Computed values

At the DFT (PBE) level, a (001)-oriented surface of YNbO4 (yttrium niobium oxide) [P2/c] (film thickness 5.3 Å) (remark: doubtful: it includes the strain energy of another functional's geometry) shows an E_surf of 0.77 J m⁻².
At the MEAM (force field) level, a (10-11)-oriented surface of hcp Y [P63/mmc] (film thickness 10.9 Å) shows an E_surf of 1.74 J m⁻².
At the PET-OMAD-S (machine-learned potential) level, the (110) surface of Cs2Te [Pnma] (9.7 Å film) shows an E_surf of 0.15 J m⁻².
At the EAM (force field) level, a (001)-oriented surface of B19 TiPt [Pmma] (film thickness 9.6 Å) shows an E_surf of 1.60 J m⁻².
At the LAK level, a (001)-oriented surface of Cu2GaAlO4 (copper gallium aluminum oxide) [Pnnm] (film thickness 4.4 Å) (remark: doubtful: it includes the strain energy of another functional's geometry) shows an E_surf of 1.35 J m⁻².
At the SevenNet-0 (machine-learned potential) level, a (100)-oriented surface of Na5ClBr4 [I4/mmm] (film thickness 4.2 Å) shows an E_surf of 0.24 J m⁻².
According to DFT (PBEsol), a (11-20)-oriented surface of Zr2CS MAX phase (film thickness 8.5 Å) has an E_surf of 2.48 J m⁻².
At the r2SCAN meta-GGA level, the (110) surface of NiIn4 [Ccce] (10.9 Å film) (remark: doubtful: it includes the strain energy of another functional's geometry) shows an E_surf of 0.75 J m⁻².